Computed values

- *BH3 → *BH2 + *H on Mo(110) predosed with bromine to 6.2 atoms nm⁻², 1.12 nm² cell: rev-vdW-DF2 (remark: not checked against measurements) reaction energy (each species adsorbed separately) -0.29 eV
- the reaction CH3OH* → CH2OH* + H* on Ru(10-11): optB88-vdW//rev-vdW-DF2 (remark: not checked against measurements) reaction energy (each species adsorbed separately) -0.29 eV
- amorphous SiO2 with 4.1 OH/nm², reaction O-H* + O-WCl4* → (O)2WCl3* + HCl (later ligand exchange; following O-H* + WCl5 → O-WCl4* + HCl; the grafted W is bonded to one O and one OH of the surface), 1.45 nm² cell: rev-vdW-DF2//r2SCAN+rVV10 (remark: not checked against measurements; one patch of a glass that a learned potential made) reaction energy (to the separated products) 0.98 eV, reaction energy (to the separated products, at the best site found) 0.82 eV, reaction energy (to the adsorbed products, before desorption) 0.60 eV, desorption energy of the gaseous product 0.38 eV